Simulation summary

[GLLB-SC] MgCd₅STe₅ (Pmm2): hole effective mass (harmonic mean over directions) = 0.286 m_e
[HSE06+D3] C₁₀H₁₂P₂O₄ (P1̄) (remark: doubtful): hole effective mass (harmonic mean over directions) = 2.538 m_e
[PBEsol] TlYSeTe (P6̄m2): hole effective mass (harmonic mean over directions) = 0.220 m_e, Hill shear modulus = 22.17 GPa, Young's modulus (Voigt–Reuss–Hill average) = 56.15 GPa, elastic constant C11 = 64.71 GPa, elastic constant C12 = 24.41 GPa
[r2SCAN+D3(BJ)] ruthenocene (C₁₀H₁₀Ru): hole effective mass (harmonic mean over directions) = 4.554 m_e
[TASK] Mg₂PbSnSe₂Te₂ (P3m1): hole effective mass (harmonic mean over directions) = 0.649 m_e, 50th-percentile optical transition energy = 4.955 eV
[PBEsol] Cs3SbF6 (R3), on the lattice of Rb3SbF6 (remark: doubtful): hole effective mass (harmonic mean over directions) = 4.157 m_e
[revTPSS] Mg3Ga3Si2SbO14 (P321): hole effective mass (harmonic mean over directions) = 3.092 m_e
[HSE06] magnesium vanadium oxide MgVO₃ (Cmcm), +0.8% (100) biaxial strain: hole effective mass (harmonic mean over directions) = 5.224 m_e, maximum spin magnetic moment on a single atom = 1.026 μB, E_strain = 1.429 meV atom⁻¹, average in-plane stress (tensile positive) = 2.232 GPa
[r2SCAN] Cu₃SrGe₄O₁₂ (Im3̄) (remark: doubtful): hole effective mass (harmonic mean over directions) = 4.352 m_e
[r2SCAN+rVV10] ZnPb₂O₂Cl₂ (C2/m): hole effective mass (harmonic mean over directions) = 1.067 m_e
[LDA] Pb2Zn3S5 (R3m), at 3 GPa: hole effective mass (harmonic mean over directions) = 0.571 m_e
[PBEsol] Na-Ba-Hg-Bi compound NaBaHgBi (F4̄3m) (remark: doubtful): hole effective mass (harmonic mean over directions) = 0.180 m_e
[r2SCAN+D3(BJ)] tungsten molybdenum selenide WMo₃Se₈ (P6̄m2), -3% (0001) biaxial strain (remark: doubtful): hole effective mass (harmonic mean over directions) = 0.702 m_e
[r2SCAN+D3(BJ)] As₂S₂Se (R3̄m): hole effective mass (harmonic mean over directions) = 0.443 m_e
[r2SCAN] barium zirconium tin oxide Ba₃ZrSn₂O₉ (P4/mmm), P = 3 GPa: hole effective mass (harmonic mean over directions) = 1.805 m_e
[r2SCAN] AlZnSbSe (R3m): hole effective mass (harmonic mean over directions) = 0.224 m_e, Hill shear modulus = 30.30 GPa, Young's modulus (Voigt–Reuss–Hill average) = 77.03 GPa, elastic constant C11 = 99.60 GPa, elastic constant C12 = 34.24 GPa
[rev-vdW-DF2] SeO₂ (Pmc2₁), -2% (010) biaxial strain (remark: doubtful: it relaxed to a cell whose proportions differ from the given one's by over 8%): hole effective mass (harmonic mean over directions) = 2.880 m_e, 50th-percentile optical transition energy = 6.272 eV, E_strain = 2.952 meV atom⁻¹, average in-plane stress (tensile positive) = -1.476 GPa
[PBEsol] cesium rubidium platinum carbide CsRbPtC₂ (P3m1) (remark: doubtful): hole effective mass (harmonic mean over directions) = 0.346 m_e
[PBEsol] Zn₄Cd₃S₅Se₂ (R3m), cell parameters taken from Mg₃Zn₄S₅Se₂: hole effective mass (harmonic mean over directions) = 0.416 m_e
[rSCAN] BaMg2P2O8 (P-3), -2% biaxial strain in the (0001) plane (remark: doubtful): hole effective mass (harmonic mean over directions) = 8.493 m_e
[PBEsol] Au₂RbPSe₄ (I222), +2.25% (001) biaxial strain: hole effective mass (harmonic mean over directions) = 0.524 m_e, E_strain = 4.161 meV atom⁻¹, average in-plane stress (tensile positive) = 1.046 GPa
[PBEsol] BaMoO4 (I41/a), at 16 GPa (remark: doubtful): hole effective mass (harmonic mean over directions) = 2.593 m_e
[PBEsol] Ca₂AsI (P3m1), [0001], [11̄00] shear strain component = +3.38% (remark: doubtful): hole effective mass (harmonic mean over directions) = 1.003 m_e
[rMS-RPBEl] RbN3 (R-3m): hole effective mass (harmonic mean over directions) = 3.069 m_e
[r2SCAN] Ga4Al3P6As (R3m), +1% biaxial strain in the (10-10) plane, other dimensions held: hole effective mass (harmonic mean over directions) = 0.343 m_e, E_strain = 2.575 meV atom⁻¹, average in-plane stress (tensile positive) = 2.051 GPa
[PBEsol] Ge₂Si₅ (R3m): hole effective mass (harmonic mean over directions) = 0.185 m_e
[LAK] barium aluminum niobium oxide Ba₂AlNbO₆ (Fm3̄m), +1% (111) biaxial strain (remark: doubtful: the result may have an error that comes from the set-up or the analysis): hole effective mass (harmonic mean over directions) = 1.359 m_e
[PBEsol] CaBi2TiO6 (R3): hole effective mass (harmonic mean over directions) = 2.160 m_e
[rev-vdW-DF2+U] Bi₂Hg₃S₂Cl₈ (C2/m) (remark: doubtful): hole effective mass (harmonic mean over directions) = 1.625 m_e
[r2SCAN+rVV10] Pb6S2SeTe3 (Pmmm) (remark: doubtful: the gap is so narrow that the bands may be inverted): hole effective mass (harmonic mean over directions) = 0.095 m_e
[r2SCAN] magnesium cadmium zinc oxide Mg₂Cd₃ZnO₆ (P2/m), -0.5% [010] uniaxial strain (remark: doubtful): hole effective mass (harmonic mean over directions) = 0.795 m_e
[optB86b-vdW] Mg₄Se₂I₃Br (Cm): hole effective mass (harmonic mean over directions) = 0.568 m_e